DFT results

[r²SCAN] tantalum nitride (Fm-3m), sheared along [1-10] on (110), cell otherwise free to relax (remark: in r2SCAN the structure is unstable, or nearly so, even before it's strained): minimum Ta–N distance at maximum stress among atoms that are neighbors in the unstrained crystal = 2.11 Å, length of the longest original Ta–N bond at the stress maximum = 2.39 Å